With DFT (r2SCAN), we obtain for the (20-21) surface of YNi6Ge4 [P-6m2] (no spin) a surface energy per unit area of 1.43 J/m². With DFT (r2SCAN), we obtain for InGeSe3 [R-3] a heat of formation of -0.52 eV per atom. Calculations on Hg7Cd16RhSe16S8 [P1] with r²SCAN+rVV10 yield a largest atomic magnetic moment of 1.62 μ_B, a spontaneous magnetization of 0.00 T and a ferromagnetic stabilization energy relative to the lowest competing magnetic order of -7 meV per magnetic atom. With DFT (r2SCAN), we obtain for M-fergusonite PrNbO4 a shear elastic modulus of 41 GPa and a modulus of elasticity of 109 GPa. With an optimally tuned hybrid (PBE-based, with a spin-orbit correction), we obtain for AgMg2AlSe4 [Pmn21] a min. direct gap minus E_g (optimally tuned hybrid DFT) of 0.00 eV. With DFT (PBEsol), we obtain for Rb16K7CuRh8Cl48 [Cm] a mean atomic volume of 31.4 Å³/atom. With DFT (r2SCAN), we obtain for TiTaC2 [R-3m] a maximum zone-center phonon frequency without the nonanalytic correction of 732 1/cm. Calculations on Ba16ZrSn7S32 [P1] with r²SCAN+rVV10 yield a heat of formation of -1.76 eV per atom.